the reaction Ru(CH2CHCHCH2)(PhEt)* → Ru(cyclo[C(CH2CH2)CHCHCHCHCH])(CH2CHCHCH2)* + H* on Ru(10-15) precovered with 1.2 PhEt per nm² (1.69 nm² cell, PhEt: ethylbenzene) was studied in optB88-vdW//rev-vdW-DF2 (remark: the same calculation in rev-vdW-DF2 missed its lab check on clean surfaces' barriers; the barrier may be too high, as the path starts above the reactants' lowest state), where its energy of the transition state relative to the gas-phase reactant equals -3.78 eV.

the dissociation of adsorbed HCHO into adsorbed CH2 and O on Cl-precovered Ir(111) (7.8 Cl atoms per nm²) (slab area 1.03 × 10⁻¹⁴ cm² per cell) was studied in RPBE//rev-vdW-DF2 (remark: the barrier may be too high, as the path starts above the reactants' lowest state; the search may have missed a lower arrangement of the layer; a lower path, on which other bonds change too, may exist), where its energy of the transition state relative to the gas-phase reactant equals 3.08 eV and its energy of the transition state less that on the clean surface, both relative to the gas equals 2.36 eV.

Within RPBE//rev-vdW-DF2, the surface reaction HCHO(ads) → HCO(ads) + H(ads) on Rh(111) precovered with 1.9 ethylcyclopentadienyl groups per nm² (slab area 1.57 × 10⁻¹⁴ cm² per cell) (remark: any barrier to entering the layer is left out) is found to have an energy of the transition state relative to the gas-phase reactant of 0.07 eV.

Within r2SCAN+rVV10//rev-vdW-DF2, the reaction CO* → C* + O* on Mo(110) precovered with 6.2 Br per nm² (1.12 nm² cell) (remark: the same calculation in rev-vdW-DF2 missed its lab check on clean surfaces' barriers; the barrier may be too high, as the path starts above the reactants' lowest state; any barrier to entering the layer is left out) is found to have an energy of the transition state relative to the gas-phase reactant of -0.97 eV.